Computed values

We ran HSE06 on a complex of a N-on-O substitution and a Ba-on-Hf substitution (N(O)–Ba(Hf)) in monoclinic HfO2 (charge +2, spin 1/2, on the O site with 3 Hf at a mean 2.08 Å, about C1 symmetry, nucleus: O with 3 Hf at 2.06 to 2.10 Å, 2.53 Å from the atom with the most spin) and found that its p-orbital spin population in the atom's PAW sphere is 0.020 electrons.